Calculated properties

With HSE06, we obtain for C6Ta3Ti2W (space group P-3m1) (+0.5% uniaxial strain along [11-20]) a density of states N(E) averaged over approximately E_F ± 0.4 eV of 0.259 states/eV per atom, a ΔE vs. the undeformed cell of 0.449 meV per atom and a longitudinal stress in uniaxial tension (+) or compression (−) of 2.722 GPa.
Calculations on KNaPRb (space group P63mc) with PET-OMat-S (machine-learned potential) yield a formation enthalpy of -0.3 eV/atom.
With SevenNet-0 (machine-learned potential), we obtain for Cs6H2ClF3 (space group Cm) (remark: without LO-TO splitting) a maximum zone-center phonon frequency (no LO-TO splitting) of 590 cm-1.
With LDA, we obtain for EuPd (space group Cmcm) a magnetic moment per atom of 3.4 Bohr magnetons per atom.